- InGaZnO4, recoiling O atom, layered, Ga/Zn-ordered structure, axes b < a < c, bonded to 1 Ga and 3 In, 182-atom cell at 0 K, kicked along [-0.05 1 0.05], 39° from pointing at a bonded neighbour, on a line that passes 0.5 Å from the O atom 3.3 Å ahead, one trajectory after a recoil of 15.7 eV: RPBE on r2SCAN geometries (remark: not checked against measurements; may be off, as a trajectory didn't conserve energy well; may depend on the k-points and the cell's size) trajectory's peak potential energy above that of the defect-free crystal 11.27 eV